Within PBE+D3(BJ), a 2D sheet of Nb1 S3 Se1 W1 (Cm) (1 layer thick) is found to have a mean nearest-neighbor separation of 2.441 Å, a thickness between the outermost atoms of 3.282 Å, a cell length a of 3.280 Å and a unit-cell parameter b of 5.685 Å.
Within DFT-PBEsol, a (010)-oriented Nb1 O4 W1 surface (Cmmm) (slab thickness = 3.5 Å) is found to have a mean nearest-neighbor separation of 1.960 Å, a slab thickness between the outermost nuclei of 2.650 Å and a minimum atomic pair distance r$_{min}$ of 1.915 Å.
Within MACE-MPA-0 (machine-learned potential), Lu1 N3 Sc2 (P$\bar{3}$m1) is found to have a polycrystalline shear modulus in the Voigt-Reuss-Hill approximation of 160.2 GPa, a Hill-averaged Young's modulus of 377.8 GPa, an elastic stiffness constant C$_{11}$ of 407.9 GPa, an elastic stiffness constant C$_{12}$ of 88.43 GPa, an elastic stiffness constant C$_{13}$ of 85.48 GPa and an elastic stiffness constant C$_{33}$ of 429.4 GPa.
A neutral Ir vacancy in B2 LuIr (Pm-3m) (32-atom cell) was studied in DFT-PBEsol (remark: doubtful: the average over energy may be far from the value at the Fermi level itself, and can even change the other way), where its near-Fermi-level density of states (DOS, window half-width ≈ 0.4 eV) equals 0.426 states/eV per atom.